Calculated properties

[ωB97M-V//r2SCAN+rVV10] SiMe3(OEt) adsorbed on dried amorphous SiO2, with strained, exposed Si and 1.4 free OH per nm², coverage 0.69 per nm², intact (remark: the same calculation in r2SCAN+rVV10 missed its lab check; one small patch, and a learned potential made the glass; the surface is metastable, as it has a lower form): adsorption energy (negative if bound) = -1.66 eV
[rev-vdW-DF2//r2SCAN+rVV10] imidazole adsorbed on hydroxylated monoclinic HfO2(-111), with 2.3 terminal OH and 2.3 bridging OH per nm², coverage 0.76 per nm², intact (remark: not checked against measurements): adsorption energy (negative if bound) = -1.46 eV
[RPBE//rev-vdW-DF2] N2H4 adsorbed on Ru(0001) precovered with 9.8 O per nm², 1.02 nm² cell (remark: the same calculation in rev-vdW-DF2 missed its lab check on clean surfaces): adsorption energy (negative if bound) = -0.92 eV, change in adsorption energy from the clean surface (positive if weaker) = -0.14 eV
[RPBE-D3//r2SCAN+rVV10] (di-sec-butylamino)silane adsorbed on hydroxylated α-Al2O3(0001), with 15.3 bridging OH per nm², coverage 0.73 per nm², intact (remark: not checked against measurements): adsorption energy (negative if bound) = -0.88 eV
[r2SCAN+rVV10] W(NtBu)2(NMe2)2 adsorbed on bare Si(100), with buckled dimers (p(2×2)), coverage 0.42 per nm², intact (remark: this method missed its lab check; the gap nearly closes, so it's sensitive to the cell and method): adsorption energy (negative if bound) = -4.51 eV
[optB88-vdW//rev-vdW-DF2] CH2NH on Mo(110) (remark: the same calculation in rev-vdW-DF2 missed its lab check): adsorption energy (negative if bound) = -2.56 eV, formation energy (against CH4(g), NH3(g) and H2(g)) = -0.22 eV
[RPA@PBEsol//r2SCAN+rVV10] H2S adsorbed on TiN(111) terminated by a complete O layer on the sites of the next N layer, coverage 1.08 per nm², intact (remark: not checked against measurements; an idealized termination): adsorption energy (negative if bound) = -0.13 eV
[r2SCAN+rVV10] HfCl4 adsorbed on GaN(0001), with NH2 on three in four of the top Ga atoms and NH3 on the rest, coverage 0.95 per nm², intact (remark: not checked against measurements; the slab has an unscreened polarization field): adsorption energy (negative if bound) = -1.66 eV
[RPBE//rev-vdW-DF2] Co(CO)4 adsorbed on the CO-precovered Si-terminated CoSi2(111) surface (3.6 CO/nm²), 1.12 nm² cell (remark: the same calculation in rev-vdW-DF2 missed its lab check on clean surfaces): adsorption energy (negative if bound) = -0.22 eV, change in adsorption energy from the clean surface (positive if weaker) = 0.36 eV
[rev-vdW-DF2//r2SCAN+rVV10] H2S adsorbed on fluorinated MgO(111), with 13.1 bridging F per nm², coverage 1.09 per nm², intact (remark: not checked against measurements): adsorption energy (negative if bound) = -0.12 eV
[r2SCAN+rVV10//rev-vdW-DF2] HCHO on Rh(211) (remark: the same calculation in rev-vdW-DF2 missed its lab check; the slab's lower magnetic state isn't used): adsorption energy (negative if bound) = -1.66 eV, formation energy (against CH4(g), H2O(g) and H2(g)) = 0.95 eV
[HSE06-D3//r2SCAN+rVV10] adsorbed CF2 on an isolated S-deficient MoS2 monolayer, one out of every 16 upper-face S atoms being absent, coverage 0.72 per nm², intact (remark: not checked against measurements): adsorption energy (negative if bound) = -1.80 eV
[r2SCAN+rVV10] InMe3 adsorbed on bare β-Si3N4(0001), coverage 0.67 per nm², intact (remark: not checked against measurements; partly dissociated, with a bond stretched by over 18%; the surface is metastable, as it has a lower form; at best metastable, as a reacted form is lower in r2SCAN+rVV10): adsorption energy (negative if bound) = -3.27 eV
[RPA+rSE@PBEsol//r2SCAN+rVV10] H2S/Si0.5Ge0.5(100) adsorption system, clean p(2×2) substrate with buckled dimers, coverage 0.82 per nm², intact (remark: this method missed its lab check; one random arrangement of the alloy; at best metastable, as a reacted form is lower in r2SCAN+rVV10): adsorption energy (negative if bound) = -0.89 eV
[r2SCAN+rVV10] TaF5 on unpassivated RuAl(110), coverage 1.00 per nm², intact (remark: this method missed its lab check; counts from the monomer, though the vapour can be largely dimers): adsorption energy (negative if bound) = -1.74 eV
[rev-vdW-DF2] benzaldehyde adsorbed on W(110), with half a layer of O in threefold hollows (2×1), coverage 0.88 per nm², intact (remark: not checked against measurements): adsorption energy (negative if bound) = -1.63 eV